Simulation summary

| crystal | symmetry | theory | result | experiment |
|---|---|---|---|---|
| MoMn4Ir | F-43m | r²SCAN | cell volume per atom 13 Å3/atom | - |
| Y2Mg3Pd2 | C2/m | r²SCAN | mean Bader atomic volume of yttrium 18.5 Å³; mean Bader atomic volume of magnesium 10.7 Å³; mean Bader atomic volume of palladium 40.9 Å³ | - |
| PdCa4Ge | C2/c, monoclinic | r²SCAN | cell volume per atom 29 Å3/atom | - |
| C-type AlP3O9 | Cc | r2SCAN shifted to the HSE06 gap | static refractive index n(0) 1.58; electronic contribution to the dielectric constant 2.51; index of refraction at 589 nm 1.59; long-wavelength birefringence 0.014; optical anisotropy Δn (589 nm) 0.014; Abbe number 91 | AlP3O9 (amorphous): refractive index = 1.531 (at 546.06 nm, melt-quenched glass) |